We ran r²SCAN on Sb replacing In in IGZO (R3m) (ordered model, charge +2) and found that its Sb displacement from the ideal lattice site is 0.03 Å.

When Sb replacing Al in zinc-blende aluminum monophosphide (F-43m) (charge +2) is calculated with r²SCAN, the Sb displacement from the ideal lattice site is 0.00 Å.

When a substitutional Sb atom in carbon (Fd-3m) (neutral, 1 unpaired electron) is calculated with r²SCAN (remark: rough, as its electronic state depends on the k-points), the Sb displacement from the ideal lattice site is 0.07 Å.

When Sb replacing Ga in monoclinic gallium sesquioxide (octahedral Ga site, charge +2) is calculated with r²SCAN, the Sb displacement from the ideal lattice site is 0.04 Å.

When Sb replacing Al in cubic aluminium arsenide (charge +2) is calculated with r²SCAN, the Sb displacement from the ideal lattice site is 0.01 Å.

We ran r²SCAN on Sb replacing P in c-boron monophosphide (neutral) and found that its Sb displacement from the ideal lattice site is 0.00 Å.